1. tetragonal SrPdP (strontium palladium phosphide) (space group I41md), boron-on-phosphorus substitution (B(P)), 1 in 10: r²SCAN electronic density of states near the Fermi level (within about 0.4 eV) 0.412 states/eV per atom
2. cubic ZrAu2Al intermetallic (space group Fm-3m), (110)-oriented surface, 7.0 Å film: optPBE-vdW (remark: doubtful: it includes the strain energy of another functional's geometry) surface energy γ 1.35 J m-2
3. c-BN, mercury-on-boron substitution (Hg(B)), 1 in 27: SCAN+rVV10 substitutional energy 15.24 eV
4. orthorhombic Ga3Al3P2As4 (space group Pmm2), silicon-on-gallium substitution (Si(Ga)) (next to 3 As and 1 P), 1 in 6: PET-OMat-S (machine-learned potential) substitutional energy 0.99 eV
5. tetragonal Mg2CuInS4 (magnesium copper indium sulfide) (space group I-42m), (100)-oriented surface, 14.0 Å film: HSE06 calculated minimum vertical band gap 2.474 eV
6. Pt8AgAu (space group P2/m): TM electronic density of states near the Fermi level (within about 0.4 eV) 1.203 states/eV per atom, energy of mixing ΔE_mix (reference states: Pt4Ag and Pt4Au, both in space group R-3m) -5.729 meV per atom
7. tetragonal Cs2NbSBr5 (space group I4mm): r²SCAN+D3(BJ) calculated widest gap in the density of states around E_F 1.573 eV, calculated HOMO-LUMO energy gap ΔE_HL 1.573 eV
8. monoclinic Ag7Cu2In3 intermetallic (space group Pm), cadmium-on-indium substitution (Cd(In)) (12-fold site), 1 in 9: GGA-PBEsol electronic density of states near the Fermi level (within about 0.4 eV) 0.296 states/eV per atom